Simulation summary

Crystal, Symmetry, System, Theory, Remark, Result
NbVW2S4Se4, "P-6m2, no. 187", -, PBE+D3(BJ), -, volumetric mass density 7.089 g/cm3; average nearest-neighbor distance 2.473 Å; lattice parameter a 3.255 Å; c 24.40 Å; mean bond length between the V site and its 6 nearest neighbours 2.373 Å
ordered AlSb0.25As0.75, "P-43m, no. 215", +0.75% (001) biaxial strain, r2SCAN, -, strain energy 0.930 meV/atom; average of the two in-plane principal stresses (tension taken as positive) 0.806 GPa
PtNiGeSi, "Pm, no. 6", -1.5% (001) biaxial strain, PBEsol, -, N(E) within ~0.2 eV of E_F 0.372 states/eV per atom
GeSSe, -, 2D sheet, LAK, -, CBM depth below vacuum 5.42 eV
SnGe, R-3m, +2.25% uniaxial strain along [11-20], PBE, -, mean lateral strain ε_lat -0.539 %
Li2NaPb, Fm-3m, -, WC, -, N(E) within ~0.2 eV of E_F 0.435 states/eV per atom; mean carrier speed at the Fermi energy 6.340 10⁵ m/s
AgSe3, P4/mmm, -, PBEsol, -, N(E) within ~0.2 eV of E_F 0.429 states/eV per atom; mean carrier speed at the Fermi energy 10.89 10⁵ m/s
AlB2-type yttrium diboride, -, -, PBEsol, -, N(E) within ~0.2 eV of E_F 0.332 states/eV per atom; mean carrier speed at the Fermi energy 6.012 10⁵ m/s
ordered In0.5Sc0.25Al0.25N, "I-4, no. 82", -, LAK, -, m_e* 0.34 m₀
Mg2AgCd, "Fm-3m, no. 225", -, PET-MAD-S 1.6 (machine-learned potential), -, volume per atom 19.1 Å^3/atom
HfSnO4, Cmmm, +3% shear strain between [010] and [001], PBE, -, lowest ω_opt(Γ) (< 0 if imaginary) 115.3 cm^-1
ZrPtS4, "P2/m, no. 10", -, PBEsol, -, m_e* 0.41 m₀
Cs2Te3, "Cmc21, no. 36", "+1.5% shear, axes [100] and [010]", PBEsol, -, m_h* (harmonic average over directions) 0.550 m₀; strain energy 0.251 meV/atom; τ 0.128 GPa
Ga6Te3Se2S, -, "2D sheet, uniaxial strain ε_xx = +3%, x ∥ shortest lattice vector", PET-MAD-S 1.6 (machine-learned potential), -, strain energy 5.633 meV/atom; 2D uniaxial stress σ (positive in tension) 1.792 N/m
CaZn2N2, "P-3m1, no. 164", -, PET-MAD-S 1.6 (machine-learned potential), -, lowest ω_opt(Γ) (< 0 if imaginary) 154.1 cm^-1
ZrTi3Si4, Pm, -, WC, -, N(E) within ~0.2 eV of E_F 0.311 states/eV per atom
InNbC2, "P63mc, no. 186", -1.5% (0001) biaxial strain, PBEsol, -, volume per atom 14.8 Å^3/atom
ordered In0.625Ga0.375Se0.625S0.375, "Pm, no. 6", +2% (001) biaxial strain, r²SCAN+D3(BJ), -, lattice parameter a 6.845 Å; length of lattice vector b 3.926 Å; c 16.18 Å; volumetric mass density 4.866 g/cm3; average nearest-neighbor distance 2.509 Å; shortest bond length from Ga to its first coordination sphere 2.363 Å
KSrBr3, "P4/mbm, no. 127", lattice fixed to that of KSrCl3, PBE, doubtful, m_h* (harmonic average over directions) 1.150 m₀
ordered Rb0.5K0.5Br0.5I0.5, "P4/mmm, no. 123", +2.4% (001) biaxial strain, PET-OMAD-S (machine-learned potential), -, volume per atom 43.7 Å^3/atom
YCuTe2, "P3m1, no. 156", +1.2% (10-10) biaxial strain, PBEsol, without LO-TO splitting, ω_max(Γ) 181 cm^-1
cobalt(II) aluminate (CoAl2O4), "Fd-3m, no. 227", under uniaxial strain of -3.6% in the [110] direction, optB88-vdW, -, net magnetic moment μ 0.00 μ_B/atom
In3Sb3SeTe8, "Cm, no. 8", -, PBE+D3(BJ), -, lattice parameter a 21.82 Å; length of lattice vector b 4.261 Å; c 11.02 Å; volumetric mass density 6.610 g/cm3; average nearest-neighbor distance 2.930 Å; cell angle beta (conventional cell) 117.5 deg
TiCoSi, "P-62m, no. 189", under uniaxial strain of +2% in the [1-100] direction, PBEsol, -, lattice parameter a 6.041 Å; c 3.651 Å; volumetric mass density 5.893 g/cm3; average nearest-neighbor distance 2.392 Å; shortest bond length from Si to its first coordination sphere 2.309 Å; maximum first-shell bond length around silicon 2.599 Å